Simulation summary

Within GGA-PBEsol, Li2VNiS4 [C2/m] is found to have an average DOS within approximately ±0.2 eV of the Fermi level of 0.558 states/eV per atom, a spin polarisation near the Fermi level of 31.00 % and a maximum local spin moment of 1.116 μ_B. Within revPBE, PtPdGeSi [Pmc21] (+1.6% uniaxial strain along [001]) is found to have an average DOS within approximately ±0.2 eV of the Fermi level of 0.245 states/eV per atom. TaMo7 [#12] was studied in TPSS, where its average DOS within approximately ±0.2 eV of the Fermi level equals 0.540 states/eV per atom. NbW4 [#12] was studied in GGA-PBE, where its average DOS within approximately ±0.2 eV of the Fermi level equals 0.399 states/eV per atom.